{"compound": "monoclinic ordered Ga0.4Al0.6", "space_group": "C2/m, monoclinic", "system": "Li_Ga defect, substituted fraction x = 1/16", "method": "DFT-r2SCAN", "remark": "doubtful", "density of states within about 0.4 eV of the Fermi energy [states/eV per atom]": 0.345}
{"compound": "Ca3Hf3Sn2C2", "space_group": "P-4m2", "method": "DFT-PBEsol", "remark": "doubtful: the average over energy may be far from the value at the Fermi level itself, and can even change the other way", "density of states within about 0.4 eV of the Fermi energy [states/eV per atom]": 0.471}
{"compound": "trigonal Hf3SSe2Te3", "space_group": "P3m1, trigonal", "system": "Cl_Te defect (site 2 of 3), doped with 16.7% chlorine", "method": "r2SCAN+D3(BJ)", "density of states within about 0.4 eV of the Fermi energy [states/eV per atom]": 0.275}
{"compound": "cubic Pt7Au", "space_group": "Fm-3m, cubic", "method": "DFT (LDA)", "density of states within about 0.4 eV of the Fermi energy [states/eV per atom]": 1.246, "max. Γ phonon freq. (computed cell) [1/cm]": 209.6}
{"compound": "rhombohedral InCu3O2", "space_group": "R-3m, rhombohedral", "system": "neutral O_i defect, 24 atoms per supercell", "method": "DFT-PBE", "density of states within about 0.4 eV of the Fermi energy [states/eV per atom]": 0.213}
{"compound": "TiPt3SSe7", "space_group": "Pm", "method": "r2SCAN+rVV10", "remark": "doubtful", "density of states within about 0.4 eV of the Fermi energy [states/eV per atom]": 0.183}
{"compound": "monoclinic Ag5HgSn2", "space_group": "Pm, monoclinic", "system": "In_Sn defect (site 1 of 2), substituted fraction x = 1/8", "method": "DFT-PBEsol", "density of states within about 0.4 eV of the Fermi energy [states/eV per atom]": 0.254}
{"compound": "monoclinic TiTaGe2Si2", "space_group": "C2, monoclinic", "system": "Hf_Ta defect, substituted fraction x = 1/6", "method": "DFT-PBEsol", "density of states within about 0.4 eV of the Fermi energy [states/eV per atom]": 0.293}
{"compound": "trigonal TiPtSe2Te2", "space_group": "P-3m1, trigonal", "system": "Al_Pt defect, substituted fraction x = 1/4", "method": "rev-vdW-DF2", "density of states within about 0.4 eV of the Fermi energy [states/eV per atom]": 0.568, "total spin moment ms of the cell [μB]": 0.000, "largest single-site spin moment (m_max) [μB]": 0.000}
{"compound": "rhombohedral InPbTe2", "space_group": "R-3m, rhombohedral", "method": "RPBE", "density of states within about 0.4 eV of the Fermi energy [states/eV per atom]": 0.440}
{"compound": "Sn3S2Te4", "system": "nanosheet", "method": "WC", "density of states within about 0.4 eV of the Fermi energy [states/eV per atom]": 0.403}
{"compound": "hexagonal AgAu", "space_group": "P6_3/mmc, hexagonal", "method": "DFT-r2SCAN", "density of states within about 0.4 eV of the Fermi energy [states/eV per atom]": 0.266, "max. Γ phonon freq. (computed cell) [1/cm]": 157.2, "mixing energy relative to Au and Ag in the P63/mmc structure [meV per atom]": -55.83}
{"compound": "triclinic Sn4Ge5Si5", "space_group": "P1, triclinic", "method": "DFT-r2SCAN", "density of states within about 0.4 eV of the Fermi energy [states/eV per atom]": 0.024}
{"compound": "TiCoNiSi6", "space_group": "P3m1", "system": "Ru substituting for Co, 1 in 4", "method": "DFT-PBE", "density of states within about 0.4 eV of the Fermi energy [states/eV per atom]": 0.330}
{"compound": "rhombohedral Ca2Pd3Ge", "space_group": "R-3m, rhombohedral", "system": "neutral Pd_Ge defect, 24 atoms per supercell", "method": "DFT-PBEsol", "density of states within about 0.4 eV of the Fermi energy [states/eV per atom]": 0.364}
{"compound": "TaV4Mo", "space_group": "F-43m", "method": "DFT-PBE", "density of states within about 0.4 eV of the Fermi energy [states/eV per atom]": 0.695}